trigonal HfTiVN3 in P3m1, neutral Hf monovacancy, 24-site supercell by r²SCAN (remark: doubtful) => DOS within ~0.4 eV of EF 0.334 states/eV per atom, spin polarisation in the vicinity of the Fermi level -7.05 %, total spin magnetic moment of the cell 0.361 μB, maximum spin magnetic moment on a single atom 1.410 μB
rhombohedral NbVC2 in R-3m, neutral interstitial N atom, 28-site supercell by GGA-PBE => DOS within ~0.4 eV of EF 0.439 states/eV per atom
trigonal PtSTe in P3m1, Sb-for-S substitution, 25% Sb doping by LDA => DOS within ~0.4 eV of EF 0.305 states/eV per atom
rhombohedral IrAl in R-3m by vdW-DF-cx (remark: doubtful) => DOS within ~0.4 eV of EF 0.270 states/eV per atom
ZrSi2-type hafnium disilicide by TPSS => DOS within ~0.4 eV of EF 0.276 states/eV per atom
trigonal ordered Ta1.5Nb0.5CrN3 in P3 by GGA-PBE => DOS within ~0.4 eV of EF 0.331 states/eV per atom, spin polarisation in the vicinity of the Fermi level 58.65 %
Ta3Nb2N5 in Amm2, S substituting for N (site 2 of 5), 10% S by GGA-PBEsol => DOS within ~0.4 eV of EF 0.142 states/eV per atom
orthorhombic TiTaSi4 in Amm2 by r²SCAN => DOS within ~0.4 eV of EF 0.369 states/eV per atom
orthorhombic dimolybdenum carbide in Pbcn, B-for-C substitution, 25% B doping by PW91 => DOS within ~0.4 eV of EF 0.545 states/eV per atom
monoclinic HfZr4C2N3 in Cm, neutral Zr monovacancy (site 1 of 4), 30-site supercell by GGA-PBE => DOS within ~0.4 eV of EF 0.218 states/eV per atom
monoclinic AuAg3In2 in Pm by revTPSS => DOS within ~0.4 eV of EF 0.296 states/eV per atom
tetragonal LaYB4C4 in P4/m by GGA-PBEsol => DOS within ~0.4 eV of EF 0.186 states/eV per atom, G_VRH 121.8 GPa, E_VRH 297.4 GPa, frequency of the highest optical mode at Γ in the computed cell 1323 cm⁻¹, mixing enthalpy with respect to P4/mbm YB2C2 and P4/mbm LaB2C2 17.11 meV per atom, νH 0.221
triclinic ordered Nb0.5Ta0.5VSe4 in P-1 by GGA-PBEsol => DOS within ~0.4 eV of EF 0.600 states/eV per atom, spin polarisation in the vicinity of the Fermi level 26.30 %, maximum spin magnetic moment on a single atom 1.246 μB, mixing enthalpy with respect to C2/m NbV3Se8 and C2/m NbTa3Se8 5.192 meV per atom
C15 TiCo2 by LDA => DOS within ~0.4 eV of EF 1.400 states/eV per atom
hafnium indium carbide MAX phase in P63/mmc, Zn-for-In substitution, 1 out of 8 by r²SCAN+rVV10 => DOS within ~0.4 eV of EF 0.278 states/eV per atom
tetragonal Zr2AgCuSi4 in P-4m2 by GGA-PBEsol (remark: doubtful) => DOS within ~0.4 eV of EF 0.364 states/eV per atom
orthorhombic SrCu2O3 in Cmmm, neutral O monovacancy (6-fold site), 36-site supercell by GGA-PBEsol => DOS within ~0.4 eV of EF 0.330 states/eV per atom
Si3CGe2 in P3m1, neutral Si vacancy (next to 4 Ge), 24-atom cell by GGA-PBEsol => DOS within ~0.4 eV of EF 0.233 states/eV per atom
trigonal TaMoS2Se2 in P3m1 by SCAN => DOS within ~0.4 eV of EF 0.342 states/eV per atom
tetragonal ordered Hf0.75Zr0.25N in P4/mmm by r²SCAN => DOS within ~0.4 eV of EF 0.304 states/eV per atom
monoclinic ordered PtS0.5Se1.5 in P2/m by r²SCAN+rVV10 => DOS within ~0.4 eV of EF 0.183 states/eV per atom
trigonal Ti2ZrCN2 in P3m1, B-for-N substitution (next to 6 Ti), 25% B doping by LDA => DOS within ~0.4 eV of EF 0.321 states/eV per atom
TaNbCN in P63mc, neutral C-on-N antisite, under -0.8% of biaxial strain in the (0001) plane, 32-atom cell by GGA-PBEsol (remark: doubtful: the average over energy may be far from the value at the Fermi level itself, and can even change the other way) => DOS within ~0.4 eV of EF 0.291 states/eV per atom
G-phase MnAl12 by LDA => DOS within ~0.4 eV of EF 0.298 states/eV per atom
rhombohedral ZrTaB2 in R-3m, Cl-for-B substitution, 7.14% Cl doping by optB88-vdW => DOS within ~0.4 eV of EF 0.278 states/eV per atom
HfZrN2 in P-6m2, O substituting for N, under -1.2% of biaxial strain in the (0001) plane, 25% O by GGA-PBEsol => DOS within ~0.4 eV of EF 0.308 states/eV per atom
orthorhombic MnFe3Co4B4 in Amm2 by GGA-PBE => DOS within ~0.4 eV of EF 0.853 states/eV per atom, spin polarisation in the vicinity of the Fermi level -19.53 %, maximum spin magnetic moment on a single atom 1.805 μB
monoclinic Cu2H in C2/m by LDA => DOS within ~0.4 eV of EF 0.167 states/eV per atom
monoclinic ordered Si2.5Ge0.5C2 in Cm by GGA-PBE => DOS within ~0.4 eV of EF 0.089 states/eV per atom
orthorhombic TiWTa4Al18 in Cmmm, neutral Ta monovacancy (site 2 of 2), 48-site supercell by GGA-PBE => DOS within ~0.4 eV of EF 0.237 states/eV per atom
trigonal PdCo2Si6 in P-3m1 by rev-vdW-DF2 => DOS within ~0.4 eV of EF 0.277 states/eV per atom
cubic Na5C3N6 in Im-3m, neutral N monovacancy, 28-site supercell by GGA-PBE (remark: doubtful: the average over energy may be far from the value at the Fermi level itself, and can even change the other way) => DOS within ~0.4 eV of EF 0.213 states/eV per atom